When tetragonal ordered Al0.75In0.25 in I4/mmm (-1% (001) biaxial strain) is calculated with DFT-PBEsol (remark: doubtful: the k-mesh, or the interpolation on it, may be too coarse; without LO-TO splitting), the top zone-centre optical mode is 254 cm⁻¹.

We ran DFT-PBEsol on monoclinic Pb7 Se1 Te6 in C2/m (+0.8% (001) biaxial strain) and found that its distance from lead to the furthest atom in its first coordination sphere is 3.265 angstrom and its out-of-plane strain ε_⊥ for the (001) orientation is -0.706 %.